- wurtzite AlN [P63mc], Os on Al's site, charge +3, spin 1, about C3v symmetry, nucleus: Al with 4 N at 1.86 to 2.01 Å, 3.23 Å from the atom with the most spin, mean of 3 alike: r2SCAN on HSE06 geometries quadrupole coupling eQVzz/h of ²⁷Al 11.1 MHz, net spin on the atom (in its Voronoi cell) 0.013 electrons